orthorhombic Ba₂CaF₆ (Immm), (010) facet, thickness t = 8.9 Å; DFT (r2SCAN); surface energy 1.39 J/m²